Simulation summary

Pt6MgAl (Fm-3m, #225); HISS; calculated band gap 0.00 eV